Q: What does r²SCAN on r²SCAN+rVV10 geometries give for an O atom (in OH; bonded to H, and to Si of the surface; accepting an H bond from O) of reacted H2O2 (split into 2 × OH (on Si)) on fluorine-passivated Si(100)-2×1 surface with a single F on every dimer atom (coverage 0.85 per nm²) (remark: other products may be lower)?
A: The Bader charge of O (ground state) is -1.45 e, the Bader charge of O (with the core hole, counting its charge) is -0.90 e and the adsorbate's gain of Bader electrons with the core hole (which overstates the charge transfer) is 0.22.

Task: estimate the r²SCAN on r²SCAN+rVV10 geometries result for a surface O atom (bonded to H and Hf, and to Ga of the adsorbate; accepting an H bond from O; 0.1 Å above the adsorbate-free surface's top heavy atom) beside intact adsorbed GaEt3 on hydroxylated monoclinic HfO2(-111), with 2.3 terminal OH and 2.3 bridging OH per nm² (coverage 0.76 per nm²).
Answer: Bader charge of O (ground state) -1.31 e and Bader charge of O (with the core hole, counting its charge) -0.94 e

Task: estimate the r²SCAN on r²SCAN+rVV10 geometries result for a surface O atom (bonded to H, and to Si of the adsorbate; accepting an H bond from O, donating an H bond to O; 0.8 Å above the adsorbate-free surface's top heavy atom) beside reacted SiCl2 (turned into Cl2HOSi (with OH from the slab, on Si)) on α-cristobalite SiO₂ (101) with silanol number α_OH = 4.9 nm⁻² (single silanols) (coverage 0.61 per nm²) (remark: other products may be lower).
Answer: Bader charge of O (ground state) -1.48 e and Bader charge of O (with the core hole, counting its charge) -0.89 e

Task: estimate the r2SCAN result for an oxygen self-interstitial in monoclinic Ga₂O₃ (charge 0, on the O site with 3 Ga at 1.84 to 1.94 Å).
Answer: Bader charge of O (one atom 0.0 Å from the defect's centre) -0.68 e, Bader charge of O (one atom 1.4 Å from the defect's centre) -0.75 e, Bader charge of Ga (one atom 1.9 Å from the defect's centre) 1.98 e, Bader charge of Ga (one atom 2.4 Å from the defect's centre) 1.94 e, Bader charge of Ga (one atom 2.5 Å from the defect's centre) 1.93 e and Bader charge of O (mean over 2 atoms 2.5 Å from the defect's centre) -1.29 e

Task: estimate the r2SCAN result for Ti on Zr's site in monoclinic ZrO2 in P21/c (charge 0, atom: O with 1 Ti at 1.88 Å and 2 Zr at 2.14 to 2.21 Å, 1.9 Å from the defect).
Answer: Bader charge of O (ground state) -1.22 e and change in the Bader charge of O (from the perfect crystal) 0.08 e

Q: What does r²SCAN on r²SCAN+rVV10 geometries give for a surface O atom (bonded to 3 Mo, and to Hf of the adsorbate; 0.1 Å above the adsorbate-free surface's top heavy atom; one of 2 alike) beside reacted Hf(NMe2)4 (split into C6H18HfN3 (on Mo and O) and C2H6N (on Mo)) on Mo(110), with half a layer of O in threefold hollows (2×1) (coverage 0.89 per nm²) (remark: other products may be lower)?
A: The Bader charge of O (ground state) is -1.21 e, the Bader charge of O (with the core hole, counting its charge) is -0.81 e and the range of the initial-state O 1s shifts over the like atoms (highest less lowest) is 0.22 eV.

Q: What does r2SCAN give for an additional O atom in a-W₂C (in one cell, at the highest saddle of the easiest endless path, with nearby atoms W 1.95, W 1.99, W 2.07, W 2.38, W 2.47 Å away) (remark: a learned potential made the glass)?
A: The Bader charge of O is -1.22 e, the rough partial volume of O is 9.1 Å³ and the largest displacement of a host atom (one of W) is 0.67 Å.

Task: estimate the r²SCAN on r²SCAN+rVV10 geometries result for a surface O atom (bonded to Mo of the adsorbate; 1.9 Å above the adsorbate-free surface's top heavy atom) beside reacted MoF6 (turned into F6MoO (with O from the slab, on In and Zn)) on amorphous InGaZnO4 with 6.9 OH per nm² (coverage 0.86 per nm²) (remark: one small patch, and a learned potential made the glass; the surface is metastable, as it has a lower form; other products may be lower).
Answer: Bader charge of O (ground state) -0.69 e

Q: What does r2SCAN give for substitutional yttrium on the magnesium site in MgO (charge +1, atom: O with 5 Mg at 2.05 to 2.16 Å and 1 Y at 2.19 Å, 2.2 Å from the defect)?
A: The Bader charge of O (ground state) is -1.61 e and the change in the Bader charge of O (from the perfect crystal) is 0.06 e.

Q: What does r2SCAN give for Na on Zn's site next to S on O's site in wurtzite ZnO in P63mc (charge +3)?
A: The Bader charge of O (mean over 2 atoms 1.5 Å from the defect's centre) is -1.25 e, the Bader charge of O (one atom 2.5 Å from the defect's centre) is -1.28 e, the Bader charge of Zn (one atom 3.1 Å from the defect's centre) is 1.19 e, the Bader charge of Zn (one atom 3.3 Å from the defect's centre) is 1.22 e, the Bader charge of O (one atom 3.3 Å from the defect's centre) is -1.26 e and the Bader charge of Zn (one atom 3.4 Å from the defect's centre) is 1.22 e.

Task: estimate the r2SCAN result for substitutional gold on the hafnium site in HfZrO₄ in Pc (polar orthorhombic phase, Hf and Zr in alternate (001) planes, charge -1).
Answer: Bader charge of O (mean over 2 atoms 2.0 Å from the defect's centre) -1.13 e, Bader charge of O (mean over 2 atoms 2.1 Å from the defect's centre) -1.17 e, Bader charge of O (one atom 2.6 Å from the defect's centre) -1.28 e, Bader charge of O (one atom 2.7 Å from the defect's centre) -1.30 e, Bader charge of O (one atom 2.8 Å from the defect's centre) -1.27 e and Bader charge of O (one atom 3.2 Å from the defect's centre) -1.32 e

Q: What does r²SCAN on r²SCAN+rVV10 geometries give for an O atom (bonded to C and Al, and to Ir of the surface) of intact adsorbed AlMe2(OiPr) on adsorbate-free Ir(111) (coverage 0.98 per nm²) (remark: partly dissociated, with a bond stretched by over 18%)?
A: The Bader charge of O (ground state) is -1.27 e, the Bader charge of O (with the core hole, counting its charge) is -0.79 e and the adsorbate's gain of Bader electrons with the core hole (which overstates the charge transfer) is 0.50.